Calculated properties

NbSn₂Se₃S₃ (space group Cm) by PET-OMAD-S (machine-learned potential) (remark: doubtful: it includes the strain energy of another functional's geometry) → E_mix (ref. NbSn₂S₆ and NbSn₂Se₆, both C2/m) -4.276 meV/atom